Computed values

1. C49 ZrSi2, (001) in-plane biaxial strain of -3%: PET-OMat-S (machine-learned potential) ΔE vs. the undeformed cell 19.53 meV per atom, mean in-plane stress σ_∥ (positive = tensile) -6.544 GPa
2. HfZr2SiC4 (P3m1), (11-20) in-plane biaxial strain of -1.5%: SevenNet-l3i5+D3(BJ) (machine-learned potential) ΔE vs. the undeformed cell 3.969 meV per atom, mean in-plane stress σ_∥ (positive = tensile) -2.692 GPa
3. Mo3WO12 (Cm), (001) in-plane biaxial strain of +1.2%: DFT-PBEsol ΔE vs. the undeformed cell 1.721 meV per atom, mean in-plane stress σ_∥ (positive = tensile) 1.517 GPa
4. alpha-V2O5 (Pmmn), +0.5% biaxial strain in the (001) plane: DFT-PBEsol ΔE vs. the undeformed cell 0.489 meV per atom, mean in-plane stress σ_∥ (positive = tensile) 1.273 GPa
5. MgCd3SSe3 (R3m), (0001) in-plane biaxial strain of +2%: DFT-PBEsol ΔE vs. the undeformed cell 5.757 meV per atom, mean in-plane stress σ_∥ (positive = tensile) 1.708 GPa
6. GeSi2 (P-3m1), (0001) in-plane biaxial strain of -0.5%: Tersoff (force field) ΔE vs. the undeformed cell 0.678 meV per atom, mean in-plane stress σ_∥ (positive = tensile) -1.046 GPa
7. CaTe (P63/mmc), +1% uniaxial strain along [1-100]: DFT (LDA) ΔE vs. the undeformed cell 0.517 meV per atom, uniaxial tensile stress (negative in compression) 0.561 GPa
8. LiAgGa2S4 (I-42m), (001) in-plane biaxial strain of +1.2%: SevenNet-l3i5 (machine-learned potential) ΔE vs. the undeformed cell 1.307 meV per atom, mean in-plane stress σ_∥ (positive = tensile) 0.824 GPa
9. BaBi2O4 (C2/m), (100) plane strained biaxially by +2.4%, remaining dimensions unchanged: r2SCAN+D3(BJ) ΔE vs. the undeformed cell 5.633 meV per atom, mean in-plane stress σ_∥ (positive = tensile) 1.847 GPa
10. TiO2 (Pna2_1), ε_[010] = -2%, uniaxial: PET-OMAD-S (machine-learned potential) ΔE vs. the undeformed cell 0.963 meV per atom, uniaxial tensile stress (negative in compression) -0.624 GPa
11. 2H-SnS2 (P-3m1), shear strain of +1.2% between the [0001] and [11-20] directions: PBEsol+D3 ΔE vs. the undeformed cell 0.165 meV per atom, σ_shear 0.216 GPa
12. ZnGeO3 (Amm2), ε_[010] = +1.6%, uniaxial: DFT-PBEsol ΔE vs. the undeformed cell 2.229 meV per atom, uniaxial tensile stress (negative in compression) 3.159 GPa
13. CdGa4Bi4Te (R3m), +3% biaxial strain in the (11-20) plane: DFT-PBEsol ΔE vs. the undeformed cell 12.66 meV per atom, mean in-plane stress σ_∥ (positive = tensile) 1.996 GPa
14. Al6PAs2Sb3 (P3m1), (0001) plane strained biaxially by +1.5%, remaining dimensions unchanged: PET-OMat-S (machine-learned potential) ΔE vs. the undeformed cell 5.066 meV per atom, mean in-plane stress σ_∥ (positive = tensile) 1.983 GPa
15. BaSrScNbO6 (Cm), (001) in-plane biaxial strain of +1%: DFT-r2SCAN ΔE vs. the undeformed cell 2.577 meV per atom, mean in-plane stress σ_∥ (positive = tensile) 3.014 GPa
16. Zr8AgAuIn2 (C2/m), +2% biaxial strain in the (001) plane: HISS+SOC (remark: doubtful) ΔE vs. the undeformed cell -1.070 meV per atom
17. Ba2SrAs2 (P-3m1), (0001) in-plane biaxial strain of +1.5%: DFT-r2SCAN ΔE vs. the undeformed cell 3.000 meV per atom, mean in-plane stress σ_∥ (positive = tensile) 0.887 GPa
18. vacancy-ordered double perovskite Rb2SnBr6 (Fm-3m), (001) in-plane biaxial strain of +0.75%: PET-MAD-S 1.6 (machine-learned potential) ΔE vs. the undeformed cell 0.093 meV per atom, mean in-plane stress σ_∥ (positive = tensile) 0.084 GPa
19. CaZrIr2 (P4/mmm), (001) in-plane biaxial strain of -1.5%: DFT-r2SCAN ΔE vs. the undeformed cell 7.013 meV per atom, mean in-plane stress σ_∥ (positive = tensile) -3.874 GPa
20. Li7TaO6 (R3), -2.4% uniaxial strain along [0001]: AM05 ΔE vs. the undeformed cell 2.486 meV per atom, uniaxial tensile stress (negative in compression) -3.440 GPa
21. CoGe2 (Cmce), (001) in-plane biaxial strain of -1.5%: PET-OMat-S (machine-learned potential) ΔE vs. the undeformed cell 4.519 meV per atom, mean in-plane stress σ_∥ (positive = tensile) -3.436 GPa
22. rutile SnO2 (P42/mnm), +1.5% biaxial strain in the (100) plane, other dimensions held: PET-MAD-S 1.6 (machine-learned potential) ΔE vs. the undeformed cell 7.987 meV per atom, mean in-plane stress σ_∥ (positive = tensile) 6.795 GPa
23. Rb2Cu2HfS4 (C222), +3% strain along [001], no Poisson relaxation: DFT-r2SCAN ΔE vs. the undeformed cell 4.933 meV per atom, uniaxial tensile stress (negative in compression) 2.105 GPa
24. B2 PdAl (Pm-3m), (001) in-plane biaxial strain of +2.4%: DFT-PBEsol (remark: doubtful: the k-mesh, or the interpolation on it, may be too coarse) ΔE vs. the undeformed cell 5.588 meV per atom, mean in-plane stress σ_∥ (positive = tensile) 3.582 GPa